First-principles data

Formula & Space group & Case & Theory & Ionization potential [eV] \\
\hline
AlScN$_2$(010) & Pmmn & 4.4 Å film & r²SCAN & 3.99 \\
tin ditelluride(001) & Pa$\bar{3}$ & 14.9 Å film & r²SCAN & 4.30 \\
ZnBeO$_2$(110) & I$\bar{4}$2d & 4.6 Å film & DFT-LDA & 6.61 \\
SiGe & P3m1 & (11-20) surface, 7.9 Å film, hydrogen-capped & rev-vdW-DF2 & 4.78 \\